Computed values

r2SCAN-D4//ωB97X-D3(BJ) run on AlClBr + Cl channel of gas-phase AlCl2Br dissociation (remark: not checked against measurements) finished: bond dissociation energy at 0 K = 4.83 eV
PBE0-D3(BJ)//ωB97X-D3(BJ) run on gas-phase dissociation SiCpMe3 → SiCpMe2 + CH3 (remark: not checked against measurements) finished: bond dissociation energy at 0 K = 3.77 eV